First-principles data

Crystal  Symmetry  Case  Theory  Remark  net spin moment [μB per atom]
CuZrF6 (copper(II) hexafluorozirconate)  C2/m  (001) slab, film 8.3 angstroms in thickness  DFT (r2SCAN)  -  0.12
MnNi3Ga2  P-3m1  -  DFT (r2SCAN)  -  0.77
La2FeSnO6  R-3  (11-20) slab, film 11.6 angstroms in thickness  DFT (r2SCAN)  not the ground state  0.50
Fe2Pt2Ni3  C2/m  (100) surface, 4.1 Å film  DFT (PBEsol)  -  1.30
VO2 (vanadium dioxide)  Cmcm  -  PBEsol+SOC  -  0.33
VSnSSe3  Pm  two-dimensional crystal, number of layers: 2  DFT-LDA  -  0.14
Mn5FeGeGa  Amm2  -  DFT (r2SCAN)  -  1.55
EuIr2Si2  I4/mmm  (100) slab, film 8.1 angstroms in thickness  DFT (r2SCAN)  -  1.36
MgVI4  P2/m  two-dimensional crystal, 1 monolayer  rVV10  -  0.50
ScIrCoSn  F-43m  -  DFT (PBEsol)  -  0.26
CoPt2Cu2  R-3m  (10-11) slab, film 9.2 angstroms in thickness  DFT-LDA  -  0.46
GdRuSi  P4/nmm  (100) surface, 8.3 Å film  v2-sregTM  -  2.44
GdCoSi3  Fmm2  -  DFT (r2SCAN)  -  1.39
Ir3Co4Pt  P4mm  (110) slab, film 9.3 angstroms in thickness  DFT (r2SCAN)  -  1.34
La2ZnIrO6  P2_1/c  (010) slab, film 8.6 angstroms in thickness  DFT (PBEsol)  doubtful: two programs disagree under PBEsol  0.10
Fe4CoSi  -  (101)-cut slab, ca. 11 Å thick, in the ordered crystal's own setting  AM05  -  1.73